Simulation summary

| Formula | System | Method | Remark | ΔBE(Hf 4f7/2) vs. the substrate peak [eV] | Hf 4f7/2 core-level shift excluding final-state screening, relative to the same line of the substrate [eV] | Core-hole screening contribution to the Hf 4f7/2 BE shift relative to the substrate signal [eV] |
|---|---|---|---|---|---|---|
| a-HfO<sub>2</sub> (6.7 F/nm²) | surface Hf atom (bonded to 7 O, and to F of the adsorbate; 4.5 Å below the adsorbate-free surface's top heavy atom) beside reacted F2 (split into 2 × F (on Hf)), 0.84 nm⁻² coverage | r²SCAN ΔSCF on r²SCAN+rVV10 geometries | its lab check passed, but had no case like this; one small patch, and a learned potential made the glass; the surface is metastable, as it has a lower form; other products may be lower; less sure for a transition metal in a compound | 0.18 | 0.15 | 0.03 |